First-principles data

Within DFT (PBEsol), RbNaAsH in P3m1 is found to have a C13 of 5.29 GPa, a C33 of 22.86 GPa, a C44 of 6.32 GPa, a Poisson's ratio from the Hill-averaged bulk and shear moduli of 0.250, a polycrystalline longitudinal elastic wave velocity v_l of 3.111 km/s and a transverse acoustic velocity v_T in polycrystalline form of 1.797 km/s.